According to PBEsol ΔSCF on r²SCAN+rVV10 geometries, a surface Zn atom (bonded to 4 O; 1.3 Å below the adsorbate-free surface's top heavy atom; one of 2 alike) beside reacted iPrOH (split into C3H7O (on Zn) and H (on O)) on hydroxyl-terminated wurtzite ZnO(0001) with bridging OH at a surface density of 5.6 nm⁻² (0.92 nm⁻² coverage) (remark: the slab has an unscreened polarization field; the slab's own field lowers the top's lines by roughly 0.2 eV against the substrate's; its calibration, in a metal, may not carry over; other products may be lower) has a Zn 2p3/2 BE (vs. E_vac of the adsorbate-free surface, one-point calibration to experiment) of 1024.64 eV.

At the PBEsol ΔSCF on r²SCAN+rVV10 geometries level, a Zn atom (in C2H5Zn; bonded to C, and to 2 C and 2 Si of the surface) of reacted ZnEt2 (split into C2H5Zn (on C and Si) and C2H5 (on Si)) on bare (11-20) face of 4H-SiC (0.93 nm⁻² coverage) (remark: its lab check passed, but had no case like this; its calibration, in a metal, may not carry over; other products may be lower) shows a Zn 2p3/2 BE (vs. E_vac of the adsorbate-free surface, one-point calibration to experiment) of 1027.58 eV.

According to RPBE ΔSCF on r²SCAN+rVV10 geometries, a Zn atom (bonded to 2 C, and to N and 2 Ta of the surface) of intact adsorbed ZnEt2 on distorted, bare (100) slab of cubic TaN (0.65 nm⁻² coverage) (remark: its lab check passed, but had no case like this; the thin slab distorts; the surface is metastable, as it has a lower form; the slab is probably too thin, so it may be 0.4 eV off; its calibration, in a metal, may not carry over) has an EB(Zn 2p3/2) (EF = 0, calibrated to one experimental line) of 1022.38 eV.

According to PBEsol ΔSCF on r²SCAN+rVV10 geometries, a Zn atom (bonded to 7 Al of the surface) of the adsorbed product of the step ZnEt* → Zn* + Et* (earlier: ZnEt2 dissociates at its bond to Et) on pristine Al(111) (0.91 nm⁻² coverage) (remark: its lab check passed, but had no case like this; its calibration, in a metal, may not carry over; the product may have lower forms) has an EB(Zn 2p3/2) (EF = 0, calibrated to one experimental line) of 1021.63 eV.

According to RPBE ΔSCF on r²SCAN+rVV10 geometries, a Zn atom (in C2H5Zn; bonded to C, and to 3 O of the surface) of the adsorbed product of the step O-H* + ZnEt2 → O-ZnEt* + C2H6 on TiN(111), with a full layer of O in the places of the next N, and H on one O in three (coverage 1.08 per nm²) (remark: its lab check passed, but had no case like this; an idealized termination; its calibration, in a metal, may not carry over; the product may have lower forms) has an EB(Zn 2p3/2) (EF = 0, calibrated to one experimental line) of 1022.26 eV.

At the r²SCAN ΔSCF on r²SCAN+rVV10 geometries level, a Zn atom (in CH3Zn; bonded to C, and to 3 Ru of the surface) of reacted ZnMe2 (split into CH3Zn (on Ru) and CH3 (on Ru)) on Ru(0001)-p(2×2)-O (θ = 1/4, hcp sites) (0.99 nm⁻² coverage) (remark: its lab check passed, but had no case like this; its calibration, in a metal, may not carry over; other products may be lower) shows an EB(Zn 2p3/2) (EF = 0, calibrated to one experimental line) of 1021.08 eV.

At the HSE06 ΔSCF on r²SCAN+rVV10 geometries level, a Zn atom (in a molecule with no bond to the surface; bonded to 2 C) of intact adsorbed ZnEt2 on α-cristobalite SiO2(101) with 2.4 OSiMe3 and 2.4 OH per nm² (coverage 0.61 per nm²) (remark: its lab check passed, but had no case like this; one of several forms of this termination; its calibration, in a metal, may not carry over) shows a Zn 2p3/2 BE (vs. E_vac of the adsorbate-free surface, one-point calibration to experiment) of 1026.77 eV.

According to HSE06 ΔSCF on r²SCAN+rVV10 geometries, a Zn atom (in C2H5Zn; bonded to C, and to Ge of the surface) of the adsorbed product of the step Ge-H* + ZnEt2 → Ge-ZnEt* + C2H6 on Ge(100)-(2×1) with two H atoms per dimer, one at each end (0.78 nm⁻² coverage) (remark: its lab check passed, but had no case like this; its calibration, in a metal, may not carry over; the product may have lower forms) has a Zn 2p3/2 BE (vs. E_vac of the adsorbate-free surface, one-point calibration to experiment) of 1027.10 eV.

According to r²SCAN ΔSCF on r²SCAN+rVV10 geometries, a Zn atom (in CH3Zn; bonded to C, and to Ge of the surface) of reacted ZnMe2 (split into CH3Zn (on Ge) and CH3 (on Si)) on H:Si0.5Ge0.5(100)-(2×1) with both atoms of every dimer singly H-terminated (0.82 nm⁻² coverage) (remark: its lab check passed, but had no case like this; one random arrangement of the alloy; its calibration, in a metal, may not carry over; other products may be lower) has a Zn 2p3/2 BE (vs. E_vac of the adsorbate-free surface, one-point calibration to experiment) of 1027.30 eV.

According to HSE06 ΔSCF on r²SCAN+rVV10 geometries, a Zn atom (bonded to 2 C, and to Hf of the surface) of intact adsorbed ZnEt2 on amorphous HfO2 with 6.7 F atoms/nm² (0.84 nm⁻² coverage) (remark: its lab check passed, but had no case like this; one small patch, and a learned potential made the glass; the surface is metastable, as it has a lower form; its calibration, in a metal, may not carry over; a bond of the surface opens) has a Zn 2p3/2 BE (vs. E_vac of the adsorbate-free surface, one-point calibration to experiment) of 1027.72 eV.

According to PBEsol ΔSCF on r²SCAN+rVV10 geometries, a Zn atom (in C2H5Zn; bonded to C, and to 3 Ag of the surface) of the adsorbed product of the step ZnEt2 → ZnEt* + Et* on pristine Ag(111) (0.87 nm⁻² coverage) (remark: its lab check passed, but had no case like this; its calibration, in a metal, may not carry over; the product may have lower forms) has an EB(Zn 2p3/2) (EF = 0, calibrated to one experimental line) of 1021.42 eV.

At the HSE06 ΔSCF on r²SCAN+rVV10 geometries level, a surface Zn atom (bonded to 3 S, and to Cl of the adsorbate; 2.1 Å below the adsorbate-free surface's top heavy atom) beside reacted HfCl4 (turned into Cl4H2HfS (with H2S from the slab, on S and Zn)) on cubic (zinc-blende) ZnS(110) with a 1:1 H2S:top-layer Zn ratio, one third of the H2S split to SH + H (0.82 nm⁻² coverage) (remark: its lab check passed, but had no case like this; the surface is metastable, as it has a lower form; its calibration, in a metal, may not carry over; other products may be lower) shows a Zn 2p3/2 BE (vs. E_vac of the adsorbate-free surface, one-point calibration to experiment) of 1026.68 eV.